Calculated properties

| compound | symmetry | system | method | remark | result |
|---|---|---|---|---|---|
| ZrNbN<sub>2</sub> | P6<sub>3</sub>mc | neutral hydrogen at an interstitial site, 32-atom cell | WC | - | average DOS within approximately ±0.4 eV of the Fermi level 0.347 states/eV per atom |
| BeZn<sub>3</sub>S<sub>2</sub>Se<sub>2</sub> | R3m | (11-20) surface plane, 5.7 Å film | r2SCAN+D3(BJ)-ATM | - | ionization potential 6.20 eV |
| Pd<sub>5</sub>AuIn<sub>3</sub> | P6<sub>3</sub>/mcm | copper substitutional on palladium (14-fold site), 1 in 20 | r2SCAN | - | unit cell dimension a 7.906 Å; lattice parameter c 5.614 Å; average distance from the dopant site to its 14 nearest neighbors 2.931 Å; ΔV<sub>atom</sub>/V<sub>atom</sub> -0.670 % |
| V<sub>5</sub>GaGe<sub>2</sub> | I4/mcm | - | PET-MAD-S 1.6 (machine-learned potential) | - | minimum optical phonon frequency ω<sub>min</sub> at the Γ point (imaginary modes negative) 77.63 cm⁻¹ |
| Co<sub>2</sub>AuSe<sub>4</sub> | I4<sub>1</sub>/amd | - | PBEsol+DMFT | - | maximum long-time d-shell magnetic moment in the paramagnetic phase 0.085 μB; maximum short-time (τ = 0) d-shell moment 1.340 μB |
| Zr<sub>4</sub>AuAs | P4/mcc | - | SevenNet-0 (machine-learned potential) | - | minimum optical phonon frequency ω<sub>min</sub> at the Γ point (imaginary modes negative) 13.01 cm⁻¹ |
| Fe<sub>4</sub>Pd<sub>3</sub>Ni | C2/m | - | r2SCAN+rVV10 | - | average DOS within approximately ±0.2 eV of the Fermi level 0.677 states/eV per atom; spin polarisation in the vicinity of the Fermi level -59.33 %; maximum local spin moment 3.237 μB |
| LaGa<sub>2</sub>Al<sub>4</sub> | Cmmm | - | r2SCAN | - | heat of formation -0.32 eV atom⁻¹ |
| ordered WS<sub>1.5</sub>Te<sub>0.5</sub> | - | ultrathin sheet | HSE06 | - | calculated largest eigenvalue gap in the neighborhood of the Fermi level 2.076 eV; calculated energy gap between occupied and unoccupied states 2.076 eV |
| CdMn<sub>2</sub>Br<sub>6</sub> | P-31m | ultrathin sheet, 1 layer | r2SCAN+rVV10 | - | conduction-band effective mass 1.31 mₑ |
| Nb<sub>2</sub>Sn<sub>3</sub>S<sub>6</sub>Se<sub>4</sub> | Cm | ultrathin sheet, 1 layer | rVV10 | - | conduction band minimum below the vacuum level 5.55 eV |
| PH<sub>4</sub>Br | P4/nmm | ultrathin sheet, 3 layers | MACE-MPA-0+D3(BJ) (machine-learned potential) | - | cleavage energy E<sub>cl</sub> 1.00 J m⁻² |
| Ba<sub>6</sub>PtNi | P-31c | (10-10) surface plane, 13.2 Å film | HSE06 | - | calculated electronic band gap 0.00 eV |
| Pt<sub>5</sub>Cu<sub>4</sub> | I4/mmm | (100) surface plane, 8.1 Å film | HSE06 | - | average DOS within approximately ±0.2 eV of the Fermi level 0.466 states/eV per atom |
| IrRhIn2 | Fm-3m | (110) surface, 4.5 Å film | PBEsol+DMFT | - | maximum long-time d-shell magnetic moment in the paramagnetic phase 0.108 μB; maximum short-time (τ = 0) d-shell moment 1.163 μB; mass enhancement m*/m 1.098 |
| ordered In<sub>0.6</sub>Al<sub>0.4</sub>Sb | I-4m2 | neutral missing antimony atom (next to 2 Al and 2 In), 30-atom cell | PBEsol | doubtful | total spin moment per cell 0.332 μB; maximum local spin moment 0.034 μB |